Y8CP3S4 in R-3m was studied in r2SCAN, where its spectral width of the indefinite-permittivity range equals 0.00 eV and its mean imaginary part of the interband dielectric function from 800 to 2500 nm equals 3.1.